First-principles data

formula	space group	case	method	remark	result
La/P co-substituted Pca2₁ Hf0.5Zr0.5O2 (La on 6.25% of cation sites, P on 6.25% of cation sites)	-	stress-free, one quasi-random Hf14Zr14La2P2O64 cell, uniform polarization reversal with the polar and spacer layers swapping roles	DFT-PBEsol	the same calculation in r2SCAN+rVV10 missed its lab check; the polar phase is strongly distorted; a more distorted form of the stress-free polar phase is lower; real films switch at far lower fields	homogeneous-switching coercive field from the path's steepest slope, forward 33.4 MV/cm; Ec (intrinsic, max. path slope, backward) 27.1 MV/cm
pristine monoclinic HfO2(001)	-	surface Hf atom (bonded to 5 O, and to 2 Cl of the adsorbate; 0.8 Å below the adsorbate-free surface's top heavy atom) beside intact adsorbed Si2Cl6, coverage 0.95 per nm²	HSE06 ΔSCF on r2SCAN+rVV10 geometries	its lab check passed, but had no case like this; the surface is metastable, as it has a lower form; at best metastable, as a reacted form is lower; less sure for a transition metal in a compound	Hf 4f7/2 core-level shift with respect to the substrate line 0.16 eV
polar orthorhombic (Pca21) Hf0.5Zr0.5O2 with La on 6.25% of the cation sites and W on 3.12% of the cation sites	-	stress-free, one quasi-random Zr15Hf14La2WO64 cell, single domain, axis 1 the long one and 3 along the polarization as counted from fluorite	hybrid DFT (HSE06)	not checked against measurements	piezoelectric coefficient e33 -1.88 C/m²; piezoelectric coefficient e31 -3.34 C/m²; piezoelectric coefficient e32 -2.06 C/m²; piezoelectric coefficient e15 -0.51 C/m²; piezoelectric coefficient e24 0.39 C/m²
Mo_Si substitution at the CSL Σ5 (310)[001] symmetric tilt boundary in CaF2-structured NiSi2	-	one solute atom per 0.92 nm²	DFT-PBEsol	not checked against measurements; the solute relaxes over 1 Å off that site	segregation energy from its most stable form, off the lattice sites beside an empty Si site, in bulk NiSi2 (negative if bound) (most stable site) -0.61 eV
gaseous SiH2(NsBu2)	-	name: (di-sec-butylamido)dihydridosilicon	binary-encounter-Bethe (BEB) theory on G0W0 levels//ωB97X-D3(BJ)	not checked against measurements	total electron-impact ionization cross section at 50 eV 28.8 Å²; total electron-impact ionization cross section at 70 eV 30.2 Å²; total electron-impact ionization cross section at 100 eV 29.0 Å²; total electron-impact ionization cross section at 200 eV 22.6 Å²; total electron-impact ionization cross section at 500 eV 13.1 Å²; total electron-impact ionization cross section at 1000 eV 7.86 Å²
amorphous In-Zn-O with In:Zn = 5:1	-	In atom (bonded to 5 O and 1 H; to 6 O without the defect; 2.09 Å from the defect) at an O vacancy holding two H (charge +2; as one H on metal and a hydroxyl; the missing O was bonded to 3 In; nearest metals In at 1.9 Å, In at 2.2 Å, In at 2.7 Å, In at 3.1 Å and In at 3.3 Å)	HSE06 on r2SCAN geometries	such values missed their lab check, which had only other elements; a learned potential made the glass; the sign means little, as η is near 1	¹¹⁵In C_Q -119 MHz
H2O2-induced Hf–N bond breaking without O–O dissociation at an oxidized hafnium nitride surface in water (cluster model: Hf(OH)3-NH2)	-	3 further explicit waters, etchant at 1 mol/L, a path on which the metal first binds the new group	r2SCAN-D4/SMD//B3LYP-D4	this method missed its lab check; includes the metal's uptake of water; the metal may hold too few waters	ΔG(separated reactants → Int3, 25 °C) with the bond unbroken and a new metal-bound group other than H₂O -143.5 kJ mol⁻¹; fourth transition-state free energy with respect to infinitely separated reactants (hafnium–nitrogen bond cleavage, 25 °C) -93.1 kJ mol⁻¹; Gibbs free energy change from the separated reactants to the product complex at 25 °C -122.9 kJ mol⁻¹
bare Cu(111) surface	-	B atom (in B2H5; bonded to 3 H and B, and to 3 Cu of the surface) of the adsorbed product of the step B2H6 → H* + B2H5* (B2H6 dissociates at its B-H bond), coverage 1.14 per nm²	RPBE ΔSCF on r2SCAN+rVV10 geometries	its lab check passed, but had no case like this; the product may have lower forms	B 1s core-level binding energy relative to EF (calibrated against one experimental peak) 189.94 eV
alpha-Al2O3	R-3c	hafnium dopant on an aluminum site complexed with a lanthanum dopant on an aluminum site, charge +1	DFT (r2SCAN)	such values missed their lab check	initial-state chemical shift of the O 1s binding energy with respect to the defect-free host, averaged over 3 atoms located 1.6 Å from the center of the defect 0.37 eV; initial-state chemical shift of the O 1s binding energy with respect to the defect-free host, averaged over 3 atoms located 2.8 Å from the center of the defect -0.02 eV; initial-state chemical shift of the O 1s binding energy with respect to the defect-free host, averaged over 3 atoms located 3.1 Å from the center of the defect 0.68 eV; initial-state chemical shift of the O 1s binding energy with respect to the defect-free host, averaged over 3 atoms located 4.2 Å from the center of the defect 0.63 eV; initial-state chemical shift of the O 1s binding energy with respect to the defect-free host, averaged over 2 atoms located 5.7 Å from the center of the defect 0.48 eV
amorphous phase of In-Ga-Zn-O with 3:1:1 cation stoichiometry	-	In atom (bonded to 6 O; 2.80 Å from the defect) at an O vacancy with one H 2.8 Å away (charge -1; as H on metal; the missing O was bonded to 3 In and 1 Ga; the metals nearest to the vacant site are Ga at 1.4 Å, In at 2.0 Å, In at 2.5 Å, In at 3.6 Å and Ga at 3.9 Å)	LAK on r2SCAN geometries	such values missed their lab check, which had only other elements; a learned potential made the glass; metals trap two of the electrons, and in HSE06 such forms are almost never as stable as charge +1	¹¹⁵In C_Q 153 MHz
Ir(111) surface with a 1/4 ML (2×2) oxygen overlayer in fcc hollow sites	-	surface Ir atom (bonded to O and 9 Ir, and to Cl of the adsorbate; 1.0 Å below the adsorbate-free surface's top heavy atom) beside reacted MoCl5 (split into Cl4Mo (on Ir and O) and Cl (on Ir)), coverage 0.98 per nm²	r2SCAN+rVV10	other products may be lower	length of the Ir–O bond 2.03 Å; min. Ir-Ir bond distance 2.60 Å; longest Ir-Ir bond distance 2.93 Å; Ir–Cl bond length to the adsorbate 2.40 Å
amorphous In-Ga-O with In:Ga = 2:1	-	Ga atom (neighbours O at 1.89, 1.89, 1.90 and 2.16 Å; H at 1.69 Å; nearest metal Ga at 3.09 Å; 1.69 Å from the defect) at interstitial H (charge -1; as H on metal; nearest metals Ga at 1.7 Å, In at 2.2 Å, In at 2.8 Å, Ga at 2.9 Å and Ga at 3.1 Å)	DFT (r2SCAN)	such values missed their lab check; a learned potential made the glass; the structure isn't a minimum in HSE06; usually not the lowest form at this charge	⁷¹Ga C_Q -7.4 MHz; EFG asymmetry parameter η 0.80
initially bare 4H-SiC(11-20), after adsorbing 7.5 Cl per nm²	-	1.07 nm² cell	RPBE//r2SCAN+rVV10	r2SCAN+rVV10 missed its lab check on level shifts	ΔV_vac relative to the unmodified surface, referenced to the bulk-like potential in the slab interior 0.69 eV
rutile SnO2	P42/mnm	zinc dopant on a tin site complexed with an oxygen vacancy defect, charge +1, spin 1/2, about Cs symmetry, nucleus: Sn with 6 O at 2.06 to 2.08 Å, 4.82 Å from the atom with the most spin, mean of 2 alike	hybrid DFT (HSE06)	the isotropic part lacks core polarization	A(¹¹⁹Sn) principal value (smallest in magnitude) 10.3 MHz; ¹¹⁹Sn hyperfine A-tensor eigenvalue with the second-largest absolute value 12.7 MHz; largest-magnitude ¹¹⁹Sn A-tensor principal component 12.8 MHz
hexagonal La2O3	P-3m1	Y on La's site, charge -1, spin 1/2, about Cs symmetry, nucleus: La with 7 O at 2.32 to 2.75 Å, 3.87 Å from the atom with the most spin	hybrid DFT (HSE06)	hardly checked against measurements for such a metal; the defect's images may have set the spin's place; the orbital term is left out, and may be large; the isotropic part lacks core polarization	eigenvalue of the ¹³⁹La hyperfine interaction tensor with the smallest absolute value 14.1 MHz; lanthanum-139 principal hyperfine constant A2 (second largest in magnitude) 14.5 MHz; principal ¹³⁹La hyperfine coupling of largest magnitude 15.4 MHz
exit-channel complex of the gas-phase RhCl3 + BBr3 → RhBrCl2 + BBr2Cl ligand exchange	-	singlet	ωB97X-D3(BJ)	-	length of the additional Rh-Br bond between the two reactants 2.58 Å; Mayer bond order (MBO) of the additional Rh–Br bond linking the reactants 0.50; sum of Hirshfeld atomic charges Σq over the fragment from reactant 1 -0.21 e
gaseous GaH3(NHMe2)	-	name: (dimethylamine)trihydridogallium	G0W0@ωB97X-D3(BJ)//ωB97X-D3(BJ)	not checked against measurements	negative of the energy of occupied level 8 relative to vacuum, counted from the highest, degenerate levels grouped 17.1 eV; negative of the energy of occupied level 9 relative to vacuum, counted from the highest, degenerate levels grouped 18.1 eV; negative of the energy of occupied level 10 relative to vacuum, counted from the highest, degenerate levels grouped 22.2 eV; negative of the energy of occupied level 11 relative to vacuum, counted from the highest, degenerate levels grouped 24.1 eV; negative of the energy of occupied level 12 relative to vacuum, counted from the highest, degenerate levels grouped 24.7 eV; negative of the energy of occupied level 13 relative to vacuum, counted from the highest, degenerate levels grouped 24.7 eV
H3PO4-assisted Si-N hydrolysis step in aqueous etching of SiCN (modeled by the Si(NH2)3-NHSi(CH3)3 cluster)	-	3 further explicit waters, etchant at 1 mol/L, associative path	r2SCAN-D4/SMD//B3LYP-D4	this method missed its lab check; no saddle was found, so a constrained structure stands in for it	ΔG(separated reactants → Si-N cleavage TS3) at 25 °C -39.1 kJ mol⁻¹
a 6-atom Co cluster on TiN(111), with a full layer of O in the places of the next N, and H on one O in three	-	unreacted with the surface	r2SCAN+rVV10	this method missed its lab check; a larger cell may hold a lower, longer shape; rests on an intact structure that is metastable against reacting with the surface; an idealized termination; the flat form isn't level	energy of the heaped or upright form relative to the flat-lying form -1.30 eV
Al3 Ni2	P-3m1	migration of the fluorine interstitial, at the highest saddle for diffusion in three dimensions, F next to 2 Al, host Ni/Al displaced off the lattice sites	DFT (r2SCAN)	-	Bader charge on F -1.01 e; fluorine atomic volume V from Bader partitioning 11.7 Å3
the aqueous cleavage of the In-N bond of In(OH)2(H2O)-NHIn(OH)2(H2O) (a cluster model of InN) by F⁻	-	3 further explicit waters, etchant at 1 mol/L, a path on which the metal first binds the new group	ωB97M-V/SMD//B3LYP-D4	this method missed its lab check; the metal has fewer neighbors than in many solids, so may react far more easily than its film; the metal may hold too few waters; ωB97M-V's barriers on metals are below measured ones; forms with a further bridge, which can be much lower, were left out	in vacuo electronic energy contribution to the free energy of activation at 25 °C 112.3 kJ mol⁻¹; continuum solvation contribution to the Gibbs energy of activation at 25 °C -44.3 kJ mol⁻¹; ZPE correction to the activation free energy at 25 °C -6.5 kJ mol⁻¹; thermal enthalpy contribution to the Gibbs free energy of activation at 25 °C 0.0 kJ mol⁻¹; ΔG‡ − ΔH‡ at 25 °C (entropic term, −TΔS‡) 0.1 kJ mol⁻¹
anatase TiO2	-	cobalt dopant on a titanium site, in the growth that favours it most, with chemical potentials relative to the elements of -1.77 eV for Co and -7.8 eV for Ti	r2SCAN with HSE06 band edges	not checked against measurements	energy of formation for net charge +4 with the electron chemical potential at the VBM -1.58 eV; energy of formation for net charge +3 with the electron chemical potential at the VBM -0.53 eV; energy of formation for net charge +2 with the electron chemical potential at the VBM 0.20 eV; energy of formation for net charge +1 with the electron chemical potential at the VBM 0.88 eV; energy of formation for net charge 0 with the electron chemical potential at the VBM 1.90 eV; energy of formation for net charge -2 with the electron chemical potential at the VBM 6.12 eV
a single Al adatom at a B step (with a triangular microfacet) of Mg(0001)	-	-	transition-state theory on RPBE with r2SCAN+rVV10's prefactor	the same calculation in r2SCAN+rVV10 missed its lab check on barriers; the adatom is metastable, as it's lower once it enters or rearranges the surface	k_edge per path for hopping along the step foot (T = 25 °C) 3.4e+08 s⁻¹; k_edge per path for hopping along the step foot (T = 100 °C) 2.2e+09 s⁻¹; k_edge per path for hopping along the step foot (T = 250 °C) 1.8e+10 s⁻¹; k_edge per path for hopping along the step foot (T = 400 °C) 6e+10 s⁻¹
near-interfacial V_O defect containing 2 added F atoms, m-HfO2(001) on a-SiO2	-	2.5 Å into the monoclinic HfO2 from interface 1	DFT (r2SCAN)	one site in one model; not checked against measurements	binding energy of 2 F relative to free atoms (positive = bound), in charge state +1 before and after 9.34 eV; binding energy of 2 F relative to free atoms (positive = bound), in charge state 0 before and after 11.72 eV; binding energy (positive if bound) relative to 2 free F atoms (Fermi level at the VBM of monoclinic HfO2) 6.53 eV; binding energy (positive if bound) relative to 2 free F atoms (Fermi level at mid-gap of monoclinic HfO2) 10.75 eV; binding energy (positive if bound) relative to 2 free F atoms (Fermi level at the CBM of monoclinic HfO2) 11.39 eV
single platinum atom on the (111) face of rhodium	-	unreacted with the surface	DFT-PBEsol	the same calculation in r2SCAN+rVV10 missed its lab check; the program warned about an electronic state	Eb = E_slab + E_atom − E_slab+atom 5.23 eV
hydroxylated (101) face of α-cristobalite SiO2 with 4.9 OH nm⁻² present as single silanols	-	band of the Si-O stretch of OH bonded to In and Si (one mode per cell) at the reacting site after the step O-H* + InMe3 → O-InMe2* + CH4, 1.6 nm² cell	DFT-PBEsol	the product may have lower forms	mean bond distance of the stretching bonds 1.667 Å
Pt/TiC(100) (single adatom, bare surface)	-	-	rev-vdW-DF2	the same calculation in r2SCAN+rVV10 missed its lab check on barriers	adatom migration barrier for hopping in the most favourable direction 0.397 eV
β-Si3N4(0001) with 6.0 NH2/nm² and 6.0 NH/nm²	-	band of the bend of NH bonded to two B and Si (mixed with the bend of NH bonded to two Si; the lower in wavenumber of 2 such; one mode per cell) at the reacting site after the step N-H* + B2H6 → N-B2H5* + H2, 1.5 nm² cell	rev-vdW-DF2	not checked against measurements; the product may have lower forms	infrared band strength per cell for out-of-plane polarisation 7.1 km/mol
amorphous W48N12O40	-	melt-quenched	DFT-PBEsol	a learned potential made the glass	mass density (ρm) 12.2 g cm⁻³
Ga1 N1	-	calcium dopant on a gallium site complexed with a calcium dopant on a gallium site, charge -1, spin 1/2, about Cs symmetry, nucleus: Ga with 4 N at 1.93 to 1.95 Å, 4.66 Å from the atom with the most spin, mean of 2 alike	DD-PBE0 on HSE06 geometries	the isotropic part lacks core polarization	isotropic hf interaction constant a of ⁶⁹Ga -3.41 MHz; ⁶⁹Ga anisotropic hyperfine parameter b (A∥ = a + 2b) 2.25 MHz
HCOO adsorbed on Ru(0001) precovered with 1.3 (Cp) per nm²	-	1.59 nm² cell	RPBE//rev-vdW-DF2	the same calculation in rev-vdW-DF2 missed its lab check on clean surfaces; the clean surface's cell may differ in width	weakening of adsorption relative to the clean surface (positive if weaker) -0.05 eV
HfZrO4	Pc	W on Hf's site next to Y on Hf's site, polar orthorhombic phase, Hf and Zr in alternate (001) planes, charge 0, spin 1/2, about C1 symmetry, nucleus: O with 1 W at 1.89 Å, 1 Zr at 2.21 Å and 1 Y at 2.35 Å, 1.89 Å from the atom with the most spin	r2SCAN on HSE06 geometries	-	quadrupolar coupling constant χ of oxygen-17 3.66 MHz; atomic spin population (Voronoi partitioning) 0.069 electrons